Computed values

The reaction O-Ti(OMe)3* + H2O → O-Ti(OH)(OMe)2* + MeOH (co-reactant's ligand exchange; following O-H* + Ti(OMe)4 → O-Ti(OMe)3* + MeOH; the grafted Ti is bonded to one O and one OH of the surface) on anatase TiO₂(001) ALD starting surface with 4.7 terminal hydroxyls (OH) per nm² (slab model with a 1.28 nm² lateral cell) was studied in RPBE//r2SCAN+rVV10 (remark: not checked against measurements), where its reactant adsorption energy (negative if bound) equals -0.09 eV, its energy change on going from the separated reactants to the separated products equals -0.20 eV, its reaction energy at the most stable site found, from separated reactants to separated products equals 0.04 eV, its energy of the adsorbed products relative to the separated reactants, before desorption equals 0.08 eV and its energy required to desorb the gaseous product equals -0.29 eV.

the reaction AlI₃* → AlI₂* + I* on Al-terminated Al₃Ti(110) precovered with 3.6 N(CH₃)₂ per nm² (slab area 1.4 × 10⁻¹⁴ cm² per cell) was studied in harmonic transition-state theory on optB88-vdW//rev-vdW-DF2 (remark: the same calculation in rev-vdW-DF2 missed its lab check on clean surfaces' barriers; the layer rearranges into a higher form than its reference, and a lower one may exist; the barrier may be too high, as the path starts above the reactants' lowest state; the saddle has no imaginary mode on a rigid slab; may be too fast, as any rise to the separated fragments isn't counted), where its log10 of the rate constant of the forward reaction in s⁻¹ at 200 °C equals 0.3, its log10 of the rate constant of the forward reaction in s⁻¹ at 300 °C equals 2.3 and its log10 of the rate constant of the forward reaction in s⁻¹ at 400 °C equals 3.7.

polar o-HfO₂ with 3.12% of the cations replaced by Sr and 1.56% of the O sites left vacant as compensation (in-plane lattice fixed to the polar phase's (001) plane at +2% biaxial strain, most stable orientation of this phase, one Hf₃₁SrO₆₃ special quasirandom structure) was studied in HSE06 on r2SCAN+rVV10 geometries (remark: not checked against measurements), where its HOMO offset relative to the polar Pca2_1 film, with levels aligned at the anions equals -0.09 eV and its conduction band edge relative to that of the polar Pca21 film, with levels aligned at the anions equals 0.08 eV.

the SrO-terminated (001) face of tetragonal SrTiO₃, bare to begin with, after each of 5.0 O per nm² is replaced by 2 Cl (periodic surface cell, 1.21 nm² in area) was studied in r2SCAN+rVV10 (remark: a rebuilt layer, which a real surface needn't reach; from a provisional projection), where its Cl–Ti ICOHP averaged over added Cl coordinated to 3 Sr and 1 Ti equals -1.83 eV, its mean Cl–Ti BO from ICOBI for added Cl bound to 3 Sr and 1 Ti equals 0.29, its mean chlorine–strontium ICOHP for newly added chlorine bonded to 3 strontium and 1 titanium equals -0.86 eV and its mean Cl–Sr ICOBI bond order of added Cl atoms bonded to 3 Sr and 1 Ti equals 0.10.